Relaxed structures from a DFT study of the gas-phase protolysis Ta((CH3)3CN)(N(CH3)2)3 + H2O2 → Ta((CH3)3CN)(N(CH3)2)2(OOH) + HN(CH3)2

They can include metastable forms and fragments. Learned potentials proposed many of the starting structures.

A free molecule (8 C, 22 H, 3 N, 2 O and 1 Ta atoms, singlet), relaxed in ωB97X-D3(BJ):
36
pbc="F F F"
Ta 0.837 -0.577 -0.124
C -2.158 0.228 -2.562
H -2.936 0.775 -3.12
H -1.431 -0.18 -3.282
H -2.635 -0.617 -2.041
C -1.45 1.149 -1.557
C -2.459 1.687 -0.531
H -1.952 2.333 0.202
H -2.93 0.856 0.016
H -3.251 2.273 -1.025
C -0.779 2.316 -2.299
H -0.038 1.934 -3.018
H -1.524 2.916 -2.846
H -0.257 2.973 -1.587
N -0.439 0.396 -0.86
C 3.029 0.228 1.766
H 3.924 0.828 1.513
H 3.267 -0.82 1.526
H 2.872 0.301 2.859
N 1.863 0.687 1.027
C 1.578 2.087 1.287
H 0.691 2.404 0.724
H 1.388 2.263 2.364
H 2.429 2.73 0.991
C -1.552 -2.235 0.978
H -2.067 -1.645 0.209
H -1.779 -3.305 0.805
H -1.974 -1.962 1.965
N -0.123 -1.987 0.925
C 0.595 -2.749 1.934
H 1.675 -2.533 1.904
H 0.468 -3.84 1.789
H 0.242 -2.506 2.954
O 1.907 -1.367 -1.627
O 2.633 -2.063 -0.569
H 2.335 -2.979 -0.69

The products' complex (10 C, 29 H, 4 N, 2 O and 1 Ta atoms, singlet), relaxed in ωB97X-D3(BJ):
46
pbc="F F F"
Ta 0.552 -0.549 -0.057
C -3.307 -0.838 -0.805
H -3.345 -1.15 0.25
H -4.333 -0.61 -1.141
H -2.923 -1.683 -1.397
C -2.387 0.382 -0.963
C -2.916 1.544 -0.107
H -3.93 1.842 -0.421
H -2.255 2.421 -0.197
H -2.953 1.25 0.953
C -2.33 0.803 -2.44
H -3.329 1.073 -2.82
H -1.669 1.677 -2.565
H -1.934 -0.021 -3.054
N -1.061 0.038 -0.524
C 2.576 0.519 1.93
H 3.154 -0.218 1.352
H 2.619 0.215 2.995
H 3.096 1.496 1.852
N 1.208 0.599 1.454
C 0.428 1.562 2.207
H 0.882 2.573 2.169
H -0.591 1.624 1.803
H 0.36 1.276 3.275
C 0.238 -2.322 2.487
H -0.754 -2.068 2.917
H 0.969 -1.613 2.901
H 0.5 -3.334 2.856
N 0.234 -2.276 1.037
C -0.681 -3.263 0.489
H -0.405 -4.289 0.806
H -1.727 -3.088 0.814
H -0.663 -3.24 -0.611
C 1.26 2.405 -1.157
H 0.178 2.481 -0.994
H 1.767 2.665 -0.218
H 1.573 3.115 -1.943
N 1.602 1.021 -1.511
C 3.044 0.865 -1.759
H 3.589 1.021 -0.818
H 3.406 1.599 -2.501
H 3.245 -0.151 -2.118
O 1.337 -1.738 -1.51
H 1.107 0.772 -2.363
O 2.455 -1.846 -0.58
H 2.113 -2.541 0.027

The reactants' complex (10 C, 29 H, 4 N, 2 O and 1 Ta atoms, singlet), relaxed in ωB97X-D3(BJ):
46
pbc="F F F"
Ta 0.539 -0.371 0.228
C -1.383 2.716 -1.49
H -2.223 3.359 -1.801
H -0.935 2.266 -2.39
H -0.622 3.353 -1.013
C -1.858 1.62 -0.524
C -2.429 2.26 0.752
H -1.651 2.851 1.26
H -2.773 1.481 1.45
H -3.278 2.923 0.519
C -2.938 0.767 -1.209
H -3.27 -0.045 -0.543
H -3.816 1.377 -1.476
H -2.539 0.313 -2.13
N -0.746 0.779 -0.164
C -0.434 -2.419 -1.757
H -1.411 -1.942 -1.964
H -0.213 -3.111 -2.591
H -0.547 -3.027 -0.843
N 0.633 -1.436 -1.587
C 0.781 -0.606 -2.776
H -0.159 -0.081 -3.032
H 1.557 0.158 -2.61
H 1.085 -1.211 -3.651
C -1.631 -1.346 2.171
H -1.874 -0.614 2.967
H -1.94 -2.346 2.535
H -2.238 -1.105 1.29
N -0.217 -1.33 1.838
C 0.595 -1.681 2.994
H 1.669 -1.571 2.78
H 0.417 -2.725 3.322
H 0.365 -1.027 3.857
C 3.45 0.371 0.853
H 3.765 0.754 1.843
H 4.18 0.738 0.108
H 3.516 -0.723 0.873
N 2.105 0.831 0.524
C 2.07 2.286 0.485
H 2.747 2.679 -0.298
H 1.054 2.638 0.279
H 2.402 2.714 1.451
O 2.647 -2.767 -0.67
H 1.95 -2.285 -1.271
O 2.08 -2.359 0.576
H 1.52 -3.108 0.833
